The neutral Ga$_\text{In}$ defect (site 2 of 2) in ordered In$_{0.375}$Ga$_{0.375}$Al$_{0.25}$P (P$\bar{4}$) (32-atom supercell, referenced to the pure elements) was studied in DFT (LDA) (remark: doubtful: it includes the strain energy of another functional's geometry), where its formation energy equals -0.17 eV.
Within DFT (LDA), the neutral N$_\text{i}$ defect in HfNb$_2$VN$_4$ (P3m1) (32-atom supercell) is found to have a density of states N(E) averaged over approximately E$_F$ ± 0.4 eV of 0.336 states/eV per atom.
Within hybrid DFT (HSE06), a (110) slab of MgY$_2$S$_3$ (I4/mmm) (10.7 Å thick) is found to have an E$_{vac}$ − E$_F$ of 2.20 eV.
Within DFT (r2SCAN), ordered In$_{0.6}$Al$_{0.4}$P (Cm) is found to have a hole conductivity effective mass (directional harmonic mean) of 0.287 m₀.
A neutral Ti interstitial in Ti10Ga3As3 (P-62m) (48-atom cell, from the pure elements) was studied in DFT-PBEsol, where its formation energy equals 2.42 eV.
Within HISS, the neutral V$_\text{Pd}$ defect (site 3 of 3) in ordered CaPd$_2$Ge$_{1.5}$Si$_{0.5}$ (P$\bar{4}$m2) (30-atom supercell) is found to have a density of states N(E) averaged over approximately E$_F$ ± 0.4 eV of 0.347 states/eV per atom.
Within DFT (r2SCAN), a (110) slab of LaNi$_2$GeSb (P4/nmm) (4.3 Å thick) is found to have an average nearest-neighbor distance of 2.490 Å, a film thickness (nucleus to nucleus) of 2.872 Å and a shortest interatomic contact of 2.381 Å.
Within r2SCAN+D3(BJ), the (001) surface of Ag2SeO4 (Fddd) (6.3 Å film) is found to have a valence band maximum below the vacuum level of 6.89 eV.